DFT results

[r²SCAN] Zr at the Σ3 (111)[1-10] symmetric tilt grain boundary in fcc Rh, one solute atom per 0.75 nm² (remark: this method missed its lab check): min E_seg vs. substitutional solute in bulk Rh (E_seg < 0: segregation favored) = -0.10 eV